Calculated properties

Crystal, Space group, System, Functional, Remark, Result
BaNiS3, P63/mmc, -, r2SCAN, -, ρ 4.471 g/cm³; ⟨dNN⟩ 2.486 Å; cell parameter a 6.608 Å; lattice constant c 5.739 Å; mean distance between the nickel site and the 6 closest atoms 2.281 Å
Cr2CoGe, P4/mmm, -, MACE-MPA-0 (machine-learned potential), -, lowest q = 0 optical phonon frequency ν_opt (minus sign if imaginary) 72.46 1/cm
Al5Ga3N8, C222, +0.75% uniaxial strain along [100], TASK, doubtful, hole eff. mass (directional harmonic avg.) 0.752 m_0
monoclinic SnBiSe₂, P2₁/m, -, HSE06, doubtful: it includes the strain energy of another functional's geometry, heat of formation -0.25 eV atom⁻¹
tetragonal Fe₅Ni₃, I4/mmm, -, r2SCAN, -, average DOS within approximately ±0.2 eV of the Fermi level 1.004 states/eV per atom; spin polarization P close to the Fermi level -73.07 %; largest local magnetic moment (spin contribution) 3.083 μB
tetragonal ordered Sn₀.₅Ge₀.₅S, P4/mmm, -, rVV10, -, V/N 23.4 A^3/atom
tetragonal NiAu₃In, I4mm, "(100) biaxial strain, ε = -2%", r2SCAN, -, V/N 16.9 A^3/atom
Sr2PbSb2, Cmc21, -, r2SCAN, -, lowest q = 0 optical phonon frequency ν_opt (minus sign if imaginary) 39.01 1/cm
monoclinic ZnHg₂S₂Se, C2, -, HSE06@PBE, -, calculated lowest direct bandgap 1.665 eV
tetragonal NbSiSe, P4/nmm, "(001) biaxial strain, ε = -1.6%", rev-vdW-DF2, -, calculated energy band gap 0.00 eV
tetragonal BeZn₄S₃Se₂, I4̄m2, -, PBEsol, -, bulk elastic modulus 73 GPa
monoclinic Sn₃PbO₈, Pm, "(001) biaxial strain, ε = -1%", r2SCAN, -, calculated lowest direct bandgap 1.165 eV
tetragonal CuGa₂AsS₂, I4̄m2, -, SCAN, doubtful: it includes the strain energy of another functional's geometry, heat of formation -0.56 eV atom⁻¹
tetragonal MgPd₅Hg₂, I4/mmm, -, r2SCAN, -, V/N 16.4 A^3/atom
cubic Li₂NiIn, F4̄3m, -, WC, -, heat of formation -0.21 eV atom⁻¹
monoclinic CaBiSe₂Br, C2/m, "(001) biaxial strain, ε = +1.5%", PBEsol, -, strain energy 2.451 meV atom⁻¹; mean in-plane stress σ∥ (positive = tensile) 0.911 GPa
Co3Cu2In, C2/m, -, SevenNet-0 (machine-learned potential), -, G_VRH 44.20 GPa; Hill Young's modulus EH 120.6 GPa; Poisson's ratio (Voigt–Reuss–Hill average) 0.364; vL (polycrystal) 4.774 km s⁻¹; vt (polycrystal) 2.206 km s⁻¹; Debye temperature from elastic constants 316.6 K
cubic Cs₂IrF₆, Fm3̄m, -, LAK, -, average DOS within approximately ±0.2 eV of the Fermi level 0.904 states/eV per atom; spin polarization P close to the Fermi level -100 %; largest local magnetic moment (spin contribution) 0.724 μB
monoclinic CrBr₂, C2/m, -, rVV10, -, calculated energy band gap 0.57 eV
trigonal Yb₂H₃Br, P3̄m1, cell parameters taken from Eu₂H₃Br, WC, doubtful: the gap is so narrow that the bands may be crossed or inverted, calculated energy band gap 0.07 eV
triclinic Na₂ZnBr₂I₂, P1, -, PET-MAD-S 1.6 (machine-learned potential), doubtful: it relaxed to a cell whose proportions differ from the given one's by over 8%; without LO-TO splitting, highest-frequency Γ mode without LO–TO splitting 207 1/cm
tetragonal LaRhPdSbAs, P4/nmm, "(001) biaxial strain, ε = -4.5%", r2SCAN+rVV10, doubtful, average DOS within approximately ±0.2 eV of the Fermi level 0.407 states/eV per atom
rhombohedral ordered Mg₀.₂₅Zn₀.₇₅S₀.₂₅Te₀.₇₅, R3m, -, TPSSh, -, calculated energy band gap 1.46 eV
tetragonal V₇Co, I4/mmm, -, LDA, -, average DOS within approximately ±0.2 eV of the Fermi level 0.920 states/eV per atom